Computed values

When the (100) surface of C6 Nb3 Ta1 V2 in C2/m (13.8-Å-thick slab) is calculated with GGA-PBEsol, the density of states within about 0.2 eV of the Fermi level is 0.459 states/eV per atom. We ran GGA-PBEsol on TaWN2 in Pmn21 and found that its density of states within about 0.2 eV of the Fermi level is 0.497 states/eV per atom.